Calculated properties

With PBEsol+DMFT, we obtain for Sc3MoRu2 [P4/mmm, #123] a largest long-lived d-shell local moment in the paramagnetic state of 0.486 μ_B, a maximum instantaneous local moment of a d shell of 1.936 μ_B and a quasiparticle mass enhancement of 1.199.